DFT results

the reaction RuCp2* → Ru(Cp)* + (Cp)* on Ru(10-15) precovered with 8.9 CO per nm², 1.69 nm² cell by RPBE//rev-vdW-DF2 (remark: the saddle has no imaginary mode on a rigid slab) => transition-state energy relative to that on the clean surface, both referenced to the gas phase 4.38 eV